- monoclinic HfO2(010) sandwiched between TiN(001) electrodes with an excess of 3.7 O atoms/nm², interstitial F (2.6 Å into the monoclinic HfO2(010) from the electrode's outer plane; nearest its centre are F at 0.0 Å, Hf at 2.0 Å and Hf at 2.1 Å) in a stack: PBEsol on r²SCAN geometries (remark: atoms' shifts narrowly missed their lab check; one small model of the interface; includes a wider rearrangement of the stack) initial-state N 1s XPS shift produced by the defect at a single atomic site 2.7 Å from its center 0.02 eV, initial-state O 1s XPS shift produced by the defect at a single atomic site 2.8 Å from its center 0.03 eV, initial-state O 1s XPS shift produced by the defect at a single atomic site 2.9 Å from its center 0.17 eV, initial-state Ti 2p XPS shift produced by the defect at a single atomic site 3.2 Å from its center -0.04 eV, defect-induced initial-state Ti 2p binding-energy shift for one atom 3.3 Å from the defect center (lower-valued of 2 site types at that distance) -0.05 eV, defect-induced initial-state Ti 2p binding-energy shift for one atom 3.3 Å from the defect center (higher-valued of 2 site types at that distance) 0.20 eV